{"formula": "Sr₂Zn₃O₅", "sg": "Immm, No. 71", "xc": "r2SCAN+D3(BJ)", "hole effective mass (harmonic mean over directions) [m_0]": 1.272}